According to DFT-PBEsol, the (1 1 0) surface of cubic VMn2Si (Fm-3m, no. 225) (4.0 Å film) (remark: doubtful) has a net spin moment of 0.67 μB per atom.
At the DFT-PBEsol level, the (1 0 0) surface of tetragonal CaMnFeAs2 (I-4m2, no. 119) (5.7 Å film) shows a net spin moment of 0.90 μB per atom.
At the DFT (LDA) level, the (0001) surface of hcp nickel (18.1 Å film) shows a net spin moment of 0.62 μB per atom.
According to PW91, a (010)-oriented film of CoFe (about 10 Å thick ({110} on the underlying cubic axes), with Cu for the outermost Fe) has a net spin moment of 1.65 μB per atom.
According to DFT (LDA), the (1 1 1) surface of cubic cobalt metal (Fm-3m, no. 225) (16.0 Å film) has a net spin moment of 1.58 μB per atom.
According to DFT (LDA), the (110) surface of Ti2AgZn (P4/mmm) (4.0 Å film) has a net spin moment of 0.42 μB per atom.
According to DFT-PBE, the (0 1 0) surface of orthorhombic MnFe2 (Cmmm, no. 65) (8.0 Å film) has a net spin moment of 2.02 μB per atom.
At the DFT (LDA) level, the (10-10) surface of trigonal MnPdTe2 (P-3m1, no. 164) (7.1 Å film) shows a net spin moment of 0.93 μB per atom.
According to AM05, orthorhombic Fe2Co (Fmmm, no. 69) has a net spin moment of 2.23 μB per atom.
According to DFT-PBEsol, the (1 1 0) surface of orthorhombic Ru2CoNi (Pmmm, no. 47) (8.4 Å film) has a net spin moment of 0.34 μB per atom.
According to DFT (LDA), a (0001)-oriented film of Pt2Ni (about 13 Å thick ({111} on the underlying cubic axes), with Ir for the outermost Pt) (remark: doubtful) has a net spin moment of 0.40 μB per atom.
According to DFT-PBEsol, the (1 0 1) surface of tetragonal iron monoxide (P42/mmc, no. 131) (4.8 Å film) (remark: not the ground state) has a net spin moment of 1.46 μB per atom.